Relaxed structures from a DFT study of the reaction O-H* + Zr(NMe2)4 → O-Zr(NMe2)3* + HNMe2 (first ligand exchange) on hydroxylated wurtzite ZnO(10-10), with 3.0 terminal OH, 3.0 bridging OH and 3.0 H2O per nm²

They can include metastable forms and reference structures, such as a clean host or a free molecule. Learned potentials proposed many of the starting structures, and made any amorphous part.

A slab (C8H56N4O80Zn64Zr), relaxed in r2SCAN+rVV10 with the first 88 atoms held:
213
Lattice="12.9027 0 0 0 10.3924 0 0 0 35" pbc="T T F"
H 1.854 4.167 6.003
H 8.318 4.17 6.008
H 1.847 9.373 6
H 8.319 9.37 6.008
H 6.069 4.037 6.57
H 12.515 4.037 6.569
H 6.075 9.238 6.571
H 12.517 9.236 6.568
O 1.286 4.003 6.761
O 5.088 4.026 6.765
O 7.744 4.007 6.762
O 11.533 4.026 6.764
O 1.282 9.206 6.76
O 5.092 9.226 6.764
O 7.747 9.205 6.763
O 11.533 9.224 6.76
H 4.942 3.122 7.176
H 11.389 3.121 7.174
H 4.946 8.321 7.171
H 11.388 8.32 7.169
H 1.544 2.453 7.562
H 7.999 2.456 7.565
H 1.546 7.647 7.561
H 8.002 7.651 7.565
O 4.84 1.925 8.349
O 11.291 1.925 8.347
Zn 1.596 5.087 8.326
Zn 8.048 5.091 8.327
O 4.841 7.121 8.347
O 11.292 7.121 8.347
Zn 1.595 10.286 8.326
Zn 8.048 10.287 8.33
Zn 4.858 0.016 8.387
Zn 11.307 0.016 8.384
O 1.598 1.899 8.387
O 8.049 1.902 8.39
Zn 4.857 5.212 8.388
Zn 11.308 5.212 8.388
O 1.599 7.095 8.386
O 8.051 7.097 8.39
Zn 3.285 2.573 9.286
Zn 6.37 2.577 9.334
Zn 9.738 2.574 9.288
Zn 12.822 2.575 9.333
O 3.223 4.545 9.29
O 9.675 4.546 9.292
Zn 3.287 7.769 9.285
Zn 6.372 7.772 9.333
Zn 9.739 7.77 9.288
Zn 12.823 7.772 9.332
O 3.223 9.742 9.289
O 9.676 9.742 9.292
O 0.008 4.541 9.365
O 6.46 4.542 9.366
O 0.007 9.737 9.365
O 6.46 9.737 9.367
O 3.217 1.942 11.145
O 9.669 1.943 11.146
O 3.217 7.139 11.144
O 9.669 7.139 11.147
O 0 1.941 11.18
O 6.451 1.942 11.181
Zn 0.002 5.164 11.217
Zn 3.221 5.161 11.169
Zn 6.453 5.164 11.218
Zn 9.673 5.161 11.171
O 0 7.138 11.18
O 6.451 7.138 11.181
Zn 0.001 10.359 11.217
Zn 3.221 10.357 11.169
Zn 6.452 10.36 11.218
Zn 9.673 10.357 11.171
Zn 1.617 2.58 12.08
Zn 4.825 2.575 12.082
Zn 8.068 2.58 12.08
Zn 11.278 2.576 12.082
O 1.624 4.546 12.136
O 4.824 4.545 12.131
O 8.075 4.546 12.136
O 11.277 4.545 12.131
Zn 1.617 7.776 12.079
Zn 4.826 7.771 12.081
Zn 8.068 7.777 12.08
Zn 11.279 7.772 12.082
O 1.623 9.742 12.136
O 4.824 9.74 12.131
O 8.075 9.743 12.136
O 11.276 9.74 12.132
O 8.051 7.153 13.941
O 1.606 1.965 13.955
O 4.837 1.967 13.96
O 8.047 1.964 13.952
O 11.292 1.959 13.956
Zn 1.62 5.193 13.991
Zn 4.834 5.174 13.996
Zn 8.046 5.186 13.993
Zn 11.291 5.183 13.981
O 4.831 7.147 13.955
O 1.615 7.161 13.959
O 11.294 7.154 13.953
Zn 1.617 10.386 13.988
Zn 4.84 10.385 13.98
Zn 8.058 10.389 13.986
Zn 11.286 10.38 13.98
Zn 3.219 2.606 14.883
Zn 6.448 2.583 14.922
Zn 9.665 2.58 14.874
Zn 12.901 2.579 14.903
O 0.006 4.556 14.923
O 6.448 4.556 14.939
O 9.672 4.551 14.893
Zn 0.003 7.778 14.895
Zn 3.231 7.759 14.918
Zn 6.445 7.775 14.899
Zn 9.661 7.778 14.863
O 3.226 9.734 14.891
O 0 9.755 14.911
O 6.453 9.754 14.913
O 9.671 9.751 14.902
O 3.213 4.579 14.954
O 3.21 1.952 16.722
O 9.662 1.959 16.725
Zn 9.733 5.183 16.734
O 9.664 7.147 16.707
Zn 3.32 10.376 16.725
Zn 9.741 10.386 16.748
O 6.459 1.941 16.789
O 12.886 1.971 16.785
Zn 3.324 5.208 16.824
Zn 6.36 5.207 16.811
Zn 12.826 5.192 16.767
O 0 7.156 16.771
O 3.225 7.168 16.797
O 6.461 7.168 16.752
Zn 6.395 10.36 16.776
Zn 12.82 10.387 16.762
Zn 11.258 7.834 17.649
O 1.618 9.747 17.634
Zn 1.62 2.468 17.738
Zn 4.828 2.611 17.69
Zn 11.259 2.628 17.7
O 1.595 4.508 17.744
O 4.838 4.501 17.742
O 8.069 4.513 17.69
O 11.28 4.54 17.725
Zn 1.634 7.745 17.727
O 4.838 9.746 17.73
O 8.077 9.694 17.694
O 11.282 9.739 17.728
Zn 8.068 2.509 17.761
Zn 8.063 7.675 17.754
Zn 4.872 7.821 17.823
H 8.138 5.079 18.508
H 8.123 10.242 18.519
H 1.658 10.31 18.46
H 1.557 4.914 18.627
H 11.17 5.691 18.82
H 4.735 0.508 18.854
H 11.187 0.536 18.908
H 4.936 5.892 19.139
O 1.902 1.354 19.303
O 4.591 1.404 19.31
O 8.396 1.434 19.33
O 11.042 1.437 19.328
O 8.412 6.616 19.326
O 11.074 6.598 19.269
O 4.994 6.818 19.432
H 3.614 1.41 19.5
H 10.056 1.45 19.515
H 10.106 6.64 19.519
H 0.277 7.046 19.525
O 1.246 7.121 19.524
H 1.298 1.509 20.035
H 7.703 6.707 19.971
H 7.828 1.601 20.087
H 0.149 3.374 20.108
H 2.805 3.719 20.08
H 2.637 9.236 20.23
H 3.969 7.283 20.538
H 0.154 9.312 20.534
H 11.346 8.879 20.629
H 4.22 9.633 20.921
C 2.652 4.096 21.103
C 3.268 9.126 21.111
C 0.248 3.721 21.151
C 12.27 8.984 21.219
N 1.334 4.647 21.324
H 3.427 4.864 21.26
H 12.2 4.193 21.411
N 3.481 7.697 21.396
Zr 1.453 6.652 21.71
H 0.359 2.825 21.785
H 2.884 3.268 21.791
N 12.63 7.747 21.873
H 12.095 9.794 21.946
H 2.781 9.618 21.958
H 10.656 7.062 22.182
H 5.419 7.982 22.192
C 4.463 7.533 22.481
H 4.625 6.473 22.677
C 11.577 7.273 22.746
H 11.882 6.353 23.253
H 4.1 8 23.396
H 11.33 8.011 23.524
N 1.782 6.583 23.775
H 2.534 4.624 23.851
H 1.069 8.527 24.12
C 2.38 5.487 24.502
C 1.548 7.705 24.658
H 3.356 5.761 24.939
H 2.481 8.087 25.106
H 1.742 5.163 25.34
H 0.893 7.426 25.498

A slab (C8H56N4O80Zn64Zr), relaxed in r2SCAN+rVV10 with the first 88 atoms held:
213
Lattice="12.9027 0 0 0 10.3924 0 0 0 35" pbc="T T F"
H 1.854 4.167 6.003
H 8.318 4.17 6.008
H 1.847 9.373 6
H 8.319 9.37 6.008
H 6.069 4.037 6.57
H 12.515 4.037 6.569
H 6.075 9.238 6.571
H 12.517 9.236 6.568
O 1.286 4.003 6.761
O 5.088 4.026 6.765
O 7.744 4.007 6.762
O 11.533 4.026 6.764
O 1.282 9.206 6.76
O 5.092 9.226 6.764
O 7.747 9.205 6.763
O 11.533 9.224 6.76
H 4.942 3.122 7.176
H 11.389 3.121 7.174
H 4.946 8.321 7.171
H 11.388 8.32 7.169
H 1.544 2.453 7.562
H 7.999 2.456 7.565
H 1.546 7.647 7.561
H 8.002 7.651 7.565
O 4.84 1.925 8.349
O 11.291 1.925 8.347
Zn 1.596 5.087 8.326
Zn 8.048 5.091 8.327
O 4.841 7.121 8.347
O 11.292 7.121 8.347
Zn 1.595 10.286 8.326
Zn 8.048 10.287 8.33
Zn 4.858 0.016 8.387
Zn 11.307 0.016 8.384
O 1.598 1.899 8.387
O 8.049 1.902 8.39
Zn 4.857 5.212 8.388
Zn 11.308 5.212 8.388
O 1.599 7.095 8.386
O 8.051 7.097 8.39
Zn 3.285 2.573 9.286
Zn 6.37 2.577 9.334
Zn 9.738 2.574 9.288
Zn 12.822 2.575 9.333
O 3.223 4.545 9.29
O 9.675 4.546 9.292
Zn 3.287 7.769 9.285
Zn 6.372 7.772 9.333
Zn 9.739 7.77 9.288
Zn 12.823 7.772 9.332
O 3.223 9.742 9.289
O 9.676 9.742 9.292
O 0.008 4.541 9.365
O 6.46 4.542 9.366
O 0.007 9.737 9.365
O 6.46 9.737 9.367
O 3.217 1.942 11.145
O 9.669 1.943 11.146
O 3.217 7.139 11.144
O 9.669 7.139 11.147
O 0 1.941 11.18
O 6.451 1.942 11.181
Zn 0.002 5.164 11.217
Zn 3.221 5.161 11.169
Zn 6.453 5.164 11.218
Zn 9.673 5.161 11.171
O 0 7.138 11.18
O 6.451 7.138 11.181
Zn 0.001 10.359 11.217
Zn 3.221 10.357 11.169
Zn 6.452 10.36 11.218
Zn 9.673 10.357 11.171
Zn 1.617 2.58 12.08
Zn 4.825 2.575 12.082
Zn 8.068 2.58 12.08
Zn 11.278 2.576 12.082
O 1.624 4.546 12.136
O 4.824 4.545 12.131
O 8.075 4.546 12.136
O 11.277 4.545 12.131
Zn 1.617 7.776 12.079
Zn 4.826 7.771 12.081
Zn 8.068 7.777 12.08
Zn 11.279 7.772 12.082
O 1.623 9.742 12.136
O 4.824 9.74 12.131
O 8.075 9.743 12.136
O 11.276 9.74 12.132
O 8.051 7.157 13.948
O 1.6 1.963 13.954
O 4.841 1.964 13.959
O 8.047 1.964 13.954
O 11.293 1.959 13.957
Zn 1.611 5.188 13.992
Zn 4.84 5.181 13.987
Zn 8.056 5.188 13.992
Zn 11.288 5.182 13.984
O 1.601 7.158 13.954
O 4.843 7.154 13.951
O 11.296 7.154 13.954
Zn 1.608 10.386 13.988
Zn 4.838 10.384 13.981
Zn 8.059 10.388 13.988
Zn 11.294 10.379 13.982
Zn 3.217 2.589 14.88
Zn 6.449 2.584 14.918
Zn 9.668 2.583 14.877
Zn 12.899 2.579 14.914
O 0 4.556 14.922
O 3.222 4.56 14.916
O 6.451 4.559 14.935
O 9.671 4.554 14.905
Zn 3.223 7.776 14.877
Zn 6.45 7.778 14.905
Zn 9.67 7.777 14.872
Zn 12.9 7.771 14.915
O 0.003 9.749 14.926
O 3.221 9.751 14.902
O 6.449 9.757 14.923
O 9.674 9.75 14.896
O 3.214 1.955 16.729
O 9.66 1.954 16.725
O 3.232 7.169 16.729
O 9.666 7.153 16.716
Zn 3.294 10.381 16.743
Zn 9.756 10.382 16.74
O 6.444 1.966 16.798
O 12.896 1.952 16.789
Zn 3.303 5.2 16.767
Zn 6.376 5.197 16.796
Zn 9.747 5.188 16.754
Zn 12.822 5.182 16.783
O 6.449 7.168 16.775
O 12.888 7.158 16.794
Zn 6.384 10.385 16.778
Zn 12.83 10.373 16.783
Zn 1.617 2.509 17.748
Zn 4.815 2.647 17.692
Zn 11.266 2.629 17.696
O 1.606 4.504 17.674
O 8.065 4.514 17.694
O 11.279 4.534 17.736
Zn 4.829 7.834 17.714
Zn 11.258 7.821 17.713
O 1.618 9.7 17.697
O 8.072 9.704 17.667
O 11.282 9.734 17.738
O 4.831 9.755 17.746
Zn 8.074 2.513 17.762
O 4.832 4.556 17.758
Zn 1.609 7.683 17.759
Zn 8.072 7.688 17.755
H 1.637 5.082 18.493
H 8.114 5.079 18.516
H 1.653 10.258 18.516
H 8.123 10.26 18.489
H 4.716 0.533 18.857
H 11.186 0.532 18.899
H 11.173 5.755 18.953
H 4.883 5.896 19.015
O 1.906 1.444 19.338
O 4.577 1.424 19.315
O 8.384 1.414 19.32
O 11.046 1.434 19.321
H 2.873 6.479 19.259
O 1.902 6.56 19.302
O 8.37 6.594 19.311
O 10.989 6.658 19.338
O 4.745 6.797 19.398
H 3.595 1.449 19.503
H 10.065 1.448 19.515
H 9.99 6.647 19.488
H 6.346 3.478 19.975
H 6.233 9.102 19.951
H 1.3 1.635 20.06
H 7.803 1.57 20.07
H 3.79 3.825 20.071
H 7.797 6.826 20.064
H 3.792 9.156 20.13
H 7.949 9.192 20.385
H 2.47 7.333 20.755
C 6.936 9.06 20.789
C 6.358 3.776 21.036
H 2.343 9.727 20.968
C 3.954 4.118 21.118
C 3.273 9.163 21.091
H 7.317 4.261 21.237
N 5.272 4.671 21.336
H 3.176 4.864 21.358
H 6.739 9.933 21.436
N 3.012 7.778 21.525
N 6.825 7.809 21.516
H 6.302 2.852 21.633
Zr 5.089 6.669 21.583
H 3.757 3.245 21.758
H 3.894 9.684 21.825
H 8.863 7.675 22.054
C 7.869 7.705 22.523
H 1.185 8.214 22.504
C 2.152 7.745 22.717
H 1.984 6.711 23.018
H 7.742 6.797 23.115
H 7.856 8.563 23.211
H 2.631 8.27 23.541
N 4.976 6.644 23.673
H 5.329 8.717 23.792
H 4.616 4.604 23.973
C 5.13 7.859 24.444
C 4.68 5.531 24.546
H 4.237 8.094 25.046
H 3.73 5.67 25.088
H 5.972 7.785 25.151
H 5.461 5.401 25.313

A slab (C8H56N4O80Zn64Zr), relaxed in r2SCAN+rVV10 with the first 88 atoms held:
213
Lattice="12.9027 0 0 0 10.3924 0 0 0 35" pbc="T T F"
H 1.854 4.167 6.003
H 8.318 4.17 6.008
H 1.847 9.373 6
H 8.319 9.37 6.008
H 6.069 4.037 6.57
H 12.515 4.037 6.569
H 6.075 9.238 6.571
H 12.517 9.236 6.568
O 1.286 4.003 6.761
O 5.088 4.026 6.765
O 7.744 4.007 6.762
O 11.533 4.026 6.764
O 1.282 9.206 6.76
O 5.092 9.226 6.764
O 7.747 9.205 6.763
O 11.533 9.224 6.76
H 4.942 3.122 7.176
H 11.389 3.121 7.174
H 4.946 8.321 7.171
H 11.388 8.32 7.169
H 1.544 2.453 7.562
H 7.999 2.456 7.565
H 1.546 7.647 7.561
H 8.002 7.651 7.565
O 4.84 1.925 8.349
O 11.291 1.925 8.347
Zn 1.596 5.087 8.326
Zn 8.048 5.091 8.327
O 4.841 7.121 8.347
O 11.292 7.121 8.347
Zn 1.595 10.286 8.326
Zn 8.048 10.287 8.33
Zn 4.858 0.016 8.387
Zn 11.307 0.016 8.384
O 1.598 1.899 8.387
O 8.049 1.902 8.39
Zn 4.857 5.212 8.388
Zn 11.308 5.212 8.388
O 1.599 7.095 8.386
O 8.051 7.097 8.39
Zn 3.285 2.573 9.286
Zn 6.37 2.577 9.334
Zn 9.738 2.574 9.288
Zn 12.822 2.575 9.333
O 3.223 4.545 9.29
O 9.675 4.546 9.292
Zn 3.287 7.769 9.285
Zn 6.372 7.772 9.333
Zn 9.739 7.77 9.288
Zn 12.823 7.772 9.332
O 3.223 9.742 9.289
O 9.676 9.742 9.292
O 0.008 4.541 9.365
O 6.46 4.542 9.366
O 0.007 9.737 9.365
O 6.46 9.737 9.367
O 3.217 1.942 11.145
O 9.669 1.943 11.146
O 3.217 7.139 11.144
O 9.669 7.139 11.147
O 0 1.941 11.18
O 6.451 1.942 11.181
Zn 0.002 5.164 11.217
Zn 3.221 5.161 11.169
Zn 6.453 5.164 11.218
Zn 9.673 5.161 11.171
O 0 7.138 11.18
O 6.451 7.138 11.181
Zn 0.001 10.359 11.217
Zn 3.221 10.357 11.169
Zn 6.452 10.36 11.218
Zn 9.673 10.357 11.171
Zn 1.617 2.58 12.08
Zn 4.825 2.575 12.082
Zn 8.068 2.58 12.08
Zn 11.278 2.576 12.082
O 1.624 4.546 12.136
O 4.824 4.545 12.131
O 8.075 4.546 12.136
O 11.277 4.545 12.131
Zn 1.617 7.776 12.079
Zn 4.826 7.771 12.081
Zn 8.068 7.777 12.08
Zn 11.279 7.772 12.082
O 1.623 9.742 12.136
O 4.824 9.74 12.131
O 8.075 9.743 12.136
O 11.276 9.74 12.132
O 8.046 1.963 13.948
O 8.05 7.155 13.939
O 1.61 1.962 13.953
O 4.832 1.963 13.959
O 11.294 1.956 13.954
Zn 1.626 5.197 13.987
Zn 4.835 5.178 13.993
Zn 8.048 5.189 13.988
Zn 11.287 5.19 13.974
O 1.621 7.166 13.967
O 4.822 7.153 13.963
O 11.3 7.16 13.957
Zn 1.624 10.383 13.99
Zn 4.829 10.381 13.986
Zn 8.055 10.389 13.986
Zn 11.293 10.377 13.984
Zn 0.002 2.572 14.899
Zn 3.219 2.604 14.889
Zn 6.446 2.579 14.916
Zn 9.665 2.58 14.865
O 0.005 4.55 14.898
O 3.216 4.58 14.95
O 6.451 4.553 14.925
O 9.673 4.551 14.885
Zn 0.009 7.786 14.898
Zn 6.443 7.781 14.896
Zn 9.659 7.783 14.86
O 3.221 9.733 14.918
O 0.009 9.761 14.927
O 6.448 9.759 14.913
O 9.671 9.754 14.897
Zn 3.23 7.758 14.951
Zn 9.735 0 16.743
O 3.201 1.942 16.725
O 9.657 1.964 16.716
Zn 9.724 5.186 16.723
Zn 12.818 5.194 16.727
O 9.662 7.148 16.702
O 6.465 7.176 16.745
O 6.461 1.936 16.781
O 12.895 1.968 16.784
Zn 3.336 5.218 16.814
Zn 6.375 5.218 16.788
O 0.001 7.161 16.779
O 3.215 7.179 16.846
Zn 3.307 10.366 16.759
Zn 6.39 10.355 16.781
Zn 12.837 10.386 16.784
Zn 11.246 7.843 17.639
Zn 1.619 2.485 17.745
Zn 4.829 2.609 17.672
Zn 11.258 2.632 17.677
O 1.59 4.52 17.693
O 4.854 4.498 17.709
O 8.072 4.516 17.686
O 11.282 4.546 17.702
O 1.614 9.719 17.722
O 4.837 9.75 17.746
O 8.077 9.692 17.693
O 11.278 9.746 17.715
Zn 8.064 2.513 17.756
Zn 1.608 7.712 17.778
Zn 8.06 7.67 17.763
Zn 4.888 7.833 17.868
H 1.524 4.978 18.549
H 8.148 5.087 18.503
H 8.124 10.239 18.518
H 1.666 10.283 18.539
H 11.176 5.669 18.765
H 4.737 0.536 18.894
H 11.185 0.569 18.917
H 5.136 5.87 19.038
O 11.113 6.574 19.242
O 4.602 1.445 19.315
O 8.402 1.442 19.324
O 11.035 1.473 19.318
O 8.445 6.608 19.323
O 1.918 1.456 19.35
O 5.143 6.771 19.413
H 3.628 1.47 19.52
H 10.047 1.48 19.505
H 10.158 6.628 19.531
H 0.168 6.792 19.488
O 1.144 6.816 19.522
H 2.86 4.446 19.953
H 7.727 6.697 19.961
H 1.313 1.601 20.083
H 7.836 1.602 20.083
H 11.503 9.167 20.254
H 0.315 9.562 20.463
H 4.093 6.33 20.642
H 4.3 3.967 20.846
H 4.046 8.449 20.779
C 3.334 4.48 20.934
C 12.301 9.293 21.004
H 3.612 10.144 21.052
H 0.108 4.703 21.366
N 3.496 5.871 21.371
C 3.746 9.17 21.544
H 2.716 3.931 21.648
H 12.021 10.161 21.622
Zr 1.421 7.135 21.651
H 10.439 7.574 21.803
N 12.49 8.099 21.797
N 2.532 8.764 22.227
H 4.593 9.278 22.239
C 0.137 4.629 22.464
H 5.236 5.415 22.504
C 11.273 7.767 22.497
C 4.26 5.901 22.626
H 1.96 0.358 22.675
H 0.577 3.649 22.707
H 11.993 4.615 22.805
H 4.414 6.932 22.941
N 0.887 5.727 23.034
H 11.416 6.878 23.113
H 10.951 8.589 23.156
C 2.099 9.774 23.169
H 3.703 5.378 23.406
H 1.151 9.49 23.628
H 2.84 9.923 23.968
C 0.909 5.709 24.475
H 1.395 4.802 24.865
H 12.797 5.74 24.902
H 1.46 6.572 24.857

A slab (C8H56N4O80Zn64Zr), relaxed in r2SCAN+rVV10 with the first 88 atoms held:
213
Lattice="12.9027 0 0 0 10.3924 0 0 0 35" pbc="T T F"
H 1.854 4.167 6.003
H 8.318 4.17 6.008
H 1.847 9.373 6
H 8.319 9.37 6.009
H 6.069 4.037 6.57
H 12.515 4.037 6.569
H 6.075 9.238 6.571
H 12.516 9.236 6.568
O 1.286 4.004 6.761
O 5.088 4.026 6.765
O 7.744 4.007 6.762
O 11.533 4.026 6.764
O 1.282 9.206 6.76
O 5.092 9.226 6.764
O 7.748 9.205 6.763
O 11.533 9.224 6.76
H 4.942 3.122 7.176
H 11.389 3.121 7.174
H 4.946 8.321 7.171
H 11.388 8.32 7.169
H 1.544 2.453 7.562
H 7.999 2.456 7.565
H 1.546 7.647 7.561
H 8.002 7.651 7.565
O 4.84 1.925 8.349
O 11.291 1.925 8.347
Zn 1.596 5.087 8.326
Zn 8.048 5.091 8.327
O 4.842 7.121 8.347
O 11.292 7.121 8.347
Zn 1.596 10.286 8.326
Zn 8.048 10.287 8.33
Zn 4.858 0.016 8.388
Zn 11.308 0.016 8.384
O 1.598 1.9 8.387
O 8.049 1.902 8.39
Zn 4.858 5.212 8.388
Zn 11.308 5.212 8.388
O 1.599 7.095 8.386
O 8.051 7.097 8.39
Zn 3.285 2.573 9.286
Zn 6.37 2.577 9.334
Zn 9.738 2.574 9.288
Zn 12.822 2.575 9.333
O 3.223 4.545 9.29
O 9.675 4.546 9.292
Zn 3.287 7.769 9.285
Zn 6.372 7.772 9.333
Zn 9.739 7.77 9.288
Zn 12.823 7.772 9.332
O 3.223 9.742 9.289
O 9.676 9.742 9.292
O 0.008 4.541 9.365
O 6.46 4.542 9.366
O 0.007 9.737 9.365
O 6.46 9.737 9.367
O 3.217 1.942 11.145
O 9.669 1.943 11.146
O 3.217 7.139 11.144
O 9.669 7.139 11.147
O 0 1.941 11.18
O 6.451 1.942 11.182
Zn 0.002 5.164 11.217
Zn 3.221 5.161 11.169
Zn 6.453 5.164 11.218
Zn 9.673 5.161 11.171
O 0 7.138 11.18
O 6.451 7.138 11.181
Zn 0.001 10.359 11.217
Zn 3.221 10.357 11.169
Zn 6.452 10.36 11.218
Zn 9.673 10.357 11.171
Zn 1.617 2.58 12.08
Zn 4.825 2.576 12.082
Zn 8.068 2.58 12.08
Zn 11.278 2.576 12.082
O 1.624 4.546 12.136
O 4.824 4.545 12.131
O 8.075 4.546 12.136
O 11.277 4.545 12.132
Zn 1.617 7.776 12.079
Zn 4.826 7.771 12.081
Zn 8.068 7.777 12.08
Zn 11.279 7.772 12.082
O 1.624 9.742 12.136
O 4.824 9.74 12.131
O 8.075 9.743 12.136
O 11.276 9.74 12.132
O 8.05 7.153 13.941
O 1.606 1.965 13.955
O 4.837 1.967 13.96
O 8.047 1.964 13.952
O 11.292 1.96 13.955
Zn 1.62 5.193 13.992
Zn 4.833 5.174 13.997
Zn 8.047 5.185 13.992
Zn 11.291 5.183 13.982
O 4.832 7.147 13.955
O 1.615 7.161 13.958
O 11.294 7.154 13.953
Zn 1.618 10.385 13.988
Zn 4.84 10.385 13.98
Zn 8.058 10.389 13.986
Zn 11.286 10.381 13.979
Zn 3.22 2.606 14.883
Zn 6.448 2.583 14.922
Zn 9.665 2.58 14.875
Zn 12.901 2.579 14.903
O 0.007 4.556 14.924
O 6.448 4.557 14.939
O 9.672 4.551 14.894
Zn 0.003 7.778 14.894
Zn 3.231 7.759 14.918
Zn 6.445 7.774 14.899
Zn 9.662 7.778 14.863
O 3.227 9.734 14.89
O 0 9.755 14.909
O 6.453 9.754 14.913
O 9.671 9.751 14.902
O 3.213 4.579 14.955
O 3.212 1.953 16.721
O 9.662 1.959 16.726
Zn 9.734 5.182 16.735
O 9.664 7.147 16.707
Zn 3.322 10.377 16.724
Zn 9.741 10.386 16.747
O 6.46 1.941 16.789
O 12.886 1.971 16.785
Zn 3.323 5.207 16.826
Zn 6.36 5.207 16.81
Zn 12.827 5.191 16.769
O 0 7.155 16.769
O 3.224 7.167 16.796
O 6.462 7.168 16.753
Zn 6.396 10.36 16.776
Zn 12.82 10.388 16.761
Zn 11.259 7.834 17.647
O 1.619 9.749 17.629
Zn 1.62 2.466 17.738
Zn 4.829 2.61 17.69
Zn 11.259 2.628 17.701
O 1.595 4.507 17.747
O 4.838 4.501 17.742
O 8.069 4.513 17.69
O 11.28 4.54 17.726
Zn 1.634 7.747 17.725
O 4.839 9.746 17.729
O 8.078 9.694 17.694
O 11.283 9.739 17.727
Zn 8.069 2.509 17.761
Zn 8.063 7.675 17.754
Zn 4.871 7.821 17.822
H 8.138 5.079 18.508
H 8.123 10.242 18.519
H 1.659 10.308 18.457
H 1.555 4.903 18.634
H 11.172 5.694 18.823
H 4.737 0.507 18.854
H 11.187 0.535 18.908
H 4.933 5.892 19.139
O 1.905 1.352 19.301
O 4.593 1.403 19.309
O 8.397 1.433 19.331
O 11.042 1.436 19.328
O 8.414 6.615 19.325
O 11.075 6.602 19.269
O 4.988 6.819 19.433
H 3.615 1.409 19.498
H 10.056 1.449 19.516
H 10.107 6.643 19.519
H 0.269 7.077 19.527
O 1.238 7.152 19.527
H 1.304 1.508 20.035
H 7.708 6.709 19.974
H 7.827 1.599 20.086
H 0.152 3.366 20.078
H 2.828 3.716 20.057
H 2.639 9.242 20.233
H 3.968 7.287 20.542
H 11.352 8.877 20.637
H 0.158 9.322 20.566
H 4.223 9.635 20.924
C 0.254 3.721 21.118
C 2.661 4.093 21.077
C 3.27 9.131 21.113
H 3.436 4.86 21.244
C 12.269 8.981 21.238
N 1.342 4.648 21.281
H 12.207 4.198 21.374
N 3.48 7.701 21.399
Zr 1.455 6.648 21.701
H 0.364 2.831 21.76
H 2.882 3.265 21.769
N 12.632 7.741 21.884
H 2.783 9.624 21.961
H 12.081 9.782 21.972
H 10.659 7.051 22.192
H 5.415 7.991 22.199
C 4.46 7.536 22.484
H 4.626 6.476 22.676
C 11.58 7.261 22.756
H 11.887 6.34 23.26
H 4.095 7.998 23.401
H 11.331 7.996 23.536
H 2.524 4.573 23.808
N 1.784 6.537 23.764
H 1.085 8.48 24.143
C 2.375 5.425 24.473
C 1.554 7.643 24.667
H 3.352 5.687 24.914
H 2.487 8.009 25.128
H 1.736 5.091 25.306
H 0.891 7.353 25.498
